DFT results

Within r2SCAN+U, dittmarite-type KMnPO4·H2O is found to have a mh* along a of 5.4 m0 and a hole effective mass along c of 32 m0.
triclinic YMo16O44 (P1) was studied in r2SCAN+U, where its hole effective mass along c equals 3.4 m0 and its hole mass along the b-axis equals 4.7 m0.
triclinic MnH10As4O16 (P-1) was studied in r2SCAN+U+rVV10, where its hole effective mass along a direction 10° from [1−1−1] equals 28 m0.
Within r2SCAN+rVV10, triclinic C24H24N10O8Zn (P-1) is found to have a mh at 19° to [100] of 9.7 m0, a hole effective mass along a direction 19° from [11−1] of 15 m0 and a hole effective mass along a direction 6° from [1−1−1] of 29 m0.